DFT results

crystal; space group; functional; G-modulus [GPa]; Young's modulus of elasticity [GPa]
orthorhombic FeCo2Ga4; Cmmm; r²SCAN; 71; 179
trigonal Sr7Tc9O27; P-31m; r²SCAN; 92; 238
triclinic Cr3Si4O12; P-1; r²SCAN+U+rVV10; 32; 83
tetragonal La5Ti4N10; I4/mmm; r²SCAN; 66; 173
monoclinic Nb2V4O9; Cc; r²SCAN; 86; 222
orthorhombic La3Ni4; Cmcm; r²SCAN; 20; 56
tetragonal Ba2FeN; I4/mcm; r²SCAN; 21; 53
tetragonal CaCo2P2; I4/mmm; r²SCAN; 87; 202